Simulation summary

Ba2AuAl2 (space group C2/c) was studied in DFT-r2SCAN, where its B0 equals 32 GPa.

Within r²SCAN+rVV10, Rb2NiTiS4 (space group P-1) is found to have an energy above the ground-state hull of 31 meV atom⁻¹, a cohesive energy of 4.28 eV atom⁻¹ and a mass density of 3.10 g/cm^3.

CaFeBN (space group P4/nmm) was studied in DFT-r2SCAN, where its avg. Im ε_inter for λ from 800 to 2500 nm equals 16.

the bismuth cobalt sulfide BiCoS2 (space group R-3m) was studied in DFT-r2SCAN, where its hyperbolic bandwidth equals 0.75 eV and its avg. Im ε_inter for λ from 800 to 2500 nm equals 10.

Within DFT-r2SCAN, Hf6Sn2P (space group P-62m) is found to have an atomic volume of 20.5 Å³/atom.

TlGeI2Br (space group I4cm) was studied in r²SCAN+rVV10, where its energy above the ground-state hull equals 55 meV atom⁻¹, its cohesive energy equals 2.68 eV atom⁻¹, its mass density equals 5.54 g/cm^3 and its formation energy with SOC equals -0.472 eV atom⁻¹.

the calcium iron americium oxide CaFe2AmO6 (space group P21) was studied in DFT-HSE06, where its calculated energy band gap equals 2.20 eV.

Within r²SCAN+U, the strontium nickel oxide Sr4Ni3O9 (space group P321) is found to have an energy separation between the spin-up and spin-down valence band maxima of 0.00 eV and an onset of opposite-spin states above the bottom of the conduction band of 0.00 eV.

K2NpBr2Cl4 (space group C2/m) was studied in r²SCAN+rVV10, where its Np magnetic moment equals 2.87 μB.

ordered Ta2Ge0.5Si0.5 (space group P4/mcc) was studied in DFT-r2SCAN, where its Si 3p orbital occupancy per atom equals 2.9 and its centre of gravity of the occupied Si 3p states with respect to the Fermi energy equals -4.64 eV.

intermetallic Ti2Co2Sn (space group Cmmm) was studied in DFT-r2SCAN, where its titanium electric field gradient (Vzz) equals 3.53 ×10²¹ V/m², its asymmetry parameter η of the Ti EFG tensor equals 0.98, its absolute value of eQV_zz/h at the titanium nucleus equals 21.1 MHz, its highest zero-field quadrupole resonance frequency of the Ti nuclei equals 4.05 MHz, its cobalt electric field gradient (Vzz) equals 6.90 ×10²¹ V/m² and its asymmetry parameter η of the Co EFG tensor equals 0.14.

Within DFT-r2SCAN, DyFe2SiC (space group Cmcm) is found to have a density of states at the Fermi level of 0.35 per eV per atom.